Compound  Space group  Functional  Remark  Optical absorption edge at 1 μm⁻¹ (direct transitions only) [eV]  Calculated absorption onset relative to the band gap [eV]  Optical absorption edge at 10 μm⁻¹ (direct transitions only) [eV]  Direct absorption coefficient at 589 nm [per μm]  Theoretical maximum power conversion efficiency of a 0.5 μm thick solar cell from direct absorption [%]
AlLiF$_{4}$  No. 15  r²SCAN shifted to the HSE06 gap  -  10.46  0.51  10.82  0.00  0.0
CsCrSnF6  Cm  r²SCAN+U shifted to the HSE06 gap  -  5.05  0.10  6.40  0.00  0.0
KLi2SbS4  I-42m  r²SCAN shifted to the HSE06 gap  -  3.77  0.48  3.94  0.00  0.5
C$_{9}$H$_{9}$BrN$_{2}$O$_{4}$  No. 2  r²SCAN+rVV10 shifted to the HSE06 gap  -  3.43  0.07  4.05  0.00  1.5
Mn$_{2}$HgPbCl$_{8}$  No. 10  r²SCAN+U+rVV10 shifted to the HSE06 gap  -  3.59  0.50  3.73  0.00  0.9
NaHg2InBr4  P1  r²SCAN+rVV10 shifted to the HSE06 gap  -  3.30  0.46  3.81  0.00  2.8
Cl4 H1 Ir1  C2/c  r²SCAN+rVV10 shifted to the HSE06 gap  -  3.61  0.13  3.84  0.00  0.8
HfCaSiO$_{5}$  No. 15  r²SCAN shifted to the HSE06 gap  -  6.90  0.19  7.29  0.00  0.0
Be$_{2}$AcLiH$_{8}$  No. 147  r²SCAN shifted to the HSE06 gap  -  4.82  0.07  5.14  0.00  0.0
C$_{13}$H$_{7}$F$_{4}$N  No. 7  r²SCAN+rVV10 shifted to the HSE06 gap  -  3.15  0.06  3.17  0.00  3.1
HgN$_{2}$F$_{2}$  No. 12  r²SCAN+rVV10 shifted to the HSE06 gap  -  4.52  0.63  5.90  0.00  0.0
C$_{16}$H$_{30}$N$_{2}$NiO$_{10}$  No. 2  r²SCAN+rVV10 shifted to the HSE06 gap  -  4.94  0.27  5.53  0.00  0.0
CaOHI  No. 12  r²SCAN+rVV10 shifted to the HSE06 gap  -  5.18  0.24  5.90  0.00  0.0
Pb2CdO2I2  C2/m  r²SCAN shifted to the HSE06 gap + spin-orbit coupling  -  3.01  0.24  3.45  0.00  4.2
RaNiCm2O5  Immm  r²SCAN+U shifted to the HSE06 gap  -  4.14  0.41  4.56  0.00  0.0
Pb2GeBr6  P-31m  r²SCAN+rVV10 shifted to the HSE06 gap  -  3.43  0.47  4.03  0.00  2.2
C$_{6}$H$_{8}$N$_{10}$O$_{10}$  No. 2  r²SCAN+rVV10 shifted to the HSE06 gap  -  3.41  0.02  3.48  0.00  1.7
Cs3RuF6  C2/m  r²SCAN shifted to the HSE06 gap  -  2.81  0.04  7.25  0.00  1.1
C$_{9}$H$_{11}$FN$_{2}$O$_{5}$  No. 4  r²SCAN+rVV10 shifted to the HSE06 gap  -  4.62  0.00  4.64  0.00  0.0
HgH$_{2}$F$_{4}$  No. 70  r²SCAN shifted to the HSE06 gap  -  5.54  0.78  6.22  0.00  0.0
C$_{18}$H$_{15}$Cl$_{3}$N$_{2}$Zn  No. 2  r²SCAN+rVV10 shifted to the HSE06 gap  -  3.47  0.27  3.84  0.00  1.7
C$_{12}$H$_{16}$CuN$_{4}$O$_{4}$  No. 14  r²SCAN+rVV10 shifted to the HSE06 gap  -  3.99  0.00  5.92  0.00  0.0
AlInZnS$_{4}$  No. 82  r²SCAN shifted to the HSE06 gap  -  3.23  0.05  4.16  0.00  2.6
Al1 Bi3 O6  Cmc2_1  r²SCAN shifted to the HSE06 gap + spin-orbit coupling  -  3.29  0.12  3.49  0.00  2.2
Na3Ce2YS6  C2/m  r²SCAN shifted to the HSE06 gap  -  2.95  0.06  5.43  0.00  4.6
Mn$_{2}$RbCl$_{5}$  No. 63  r²SCAN+U+rVV10 shifted to the HSE06 gap  -  5.37  0.25  6.08  0.00  0.0
VCa$_{2}$O$_{3}$  No. 71  r²SCAN+U shifted to the HSE06 gap  -  4.07  0.47  4.23  0.00  0.0
Ti$_{2}$Cu$_{2}$Nd$_{2}$Ba$_{2}$O$_{11}$  No. 123  r²SCAN shifted to the HSE06 gap  4f levels left out  3.35  0.65  3.41  0.00  1.5
PtPr$_{2}$BaO$_{5}$  No. 127  r²SCAN shifted to the HSE06 gap  4f levels left out  3.92  0.22  4.19  0.00  0.1
gamma-SnF$_{2}$  -  r²SCAN shifted to the HSE06 gap  -  4.91  0.71  4.94  0.00  0.0
TaYSr$_{2}$O$_{6}$  No. 12  r²SCAN shifted to the HSE06 gap  -  5.67  0.32  5.90  0.00  0.0
WNa$_{3}$F$_{8}$  No. 15  r²SCAN+U shifted to the HSE06 gap  -  6.69  3.29  7.74  0.00  0.0